tetragonal tantalum arsenide (TaAs) (space group I4$_1$md), free-standing 0.59 nm thick (001) film, 4 atomic layers, unlike faces with the top one Ta-terminated, with 8.4 N atoms/nm² adsorbed in an ordered layer on the top face, 300 K, current along the more conductive in-plane <100> axis, by projection on atomic spheres by r2SCAN → ballistic conductance projected onto the N adsorbate, normalized to the total 13.8 %, layer-resolved ballistic conductance fraction (layer 1 from the top, Ta plane) 23.0 %, layer-resolved ballistic conductance fraction (layer 2 from the top, As plane) 12.1 %, layer-resolved ballistic conductance fraction (layer 3 from the top, Ta plane) 33.4 %, layer-resolved ballistic conductance fraction (layer 4 from the top, As plane) 17.7 %
orthorhombic iridium monosilicide (IrSi) (space group Pnma), free-standing 1.25 nm thick (101) film, 18 atomic layers, both faces Ir-terminated and cut 0.21 Å above the next Si layer, 300 K, current along [010], by projection on atomic spheres by r2SCAN (remark: magnetic here, unlike the bulk, perhaps spuriously; functionals differ widely on its moments) → layer-resolved ballistic conductance fraction (layer 7 from the top, Ir plane) 15.0 %, layer-resolved ballistic conductance fraction (layer 8 from the top, Si plane) 0.8 %, layer-resolved ballistic conductance fraction (layer 9 from the top, Si plane) 0.7 %